Calculations on a nanosheet of HfSnSeS3 with DFT (PBE) (remark: doubtful: the cell and its end members may not have kept one structure) yield an energy of mixing from Sn2SeS3 and Hf2SeS3 as such sheets of 65.76 meV/atom.

Calculations on cobalt on the copper site in hexagonal Cu3Sn (space group P6_3/mmc) (5.56% Co) with DFT (PBEsol) (remark: doubtful) yield a net spin moment of the cell of 0.389 μB and a largest spin moment on one atom of 0.315 μB.

Calculations on tetragonal Ge2SiN4 (space group I-42d) with DFT (PBEsol) yield a lattice constant a of 6.733 Å and a lattice constant c of 6.613 Å.

With r2SCAN meta-GGA, we obtain for Pb2Si4C3Ge3 (space group Cm) a formation energy of 0.42 eV per atom.